DFT results

Ni₈SiP₂ (P3̄, No. 147) by r2SCAN => bulk modulus B 219 GPa